First-principles data

| Compound | Case | Theory | Remark | ¹⁷O QCC (C_Q) [MHz] |
|---|---|---|---|---|
| amorphous phase of InGaZnO4 (3 K/ps quench) | O atom (bonded to 1 Ga and 3 Zn; 3.10 Å from the defect) at an O vacancy holding one H (charge -1; as H on metal; the missing O was bonded to 2 Ga and 1 Zn; nearest metals Ga at 1.6 Å, Zn at 1.7 Å, Ga at 2.1 Å, Ga at 3.1 Å and Zn at 3.5 Å) | HSE06 on r2SCAN geometries | such values missed their lab check; a learned potential made the glass; it may ionize in a larger cell; metals trap two of the electrons, and in HSE06 such forms are almost never as stable as charge +1; the sign means little, as η is near 1 | 1.92 |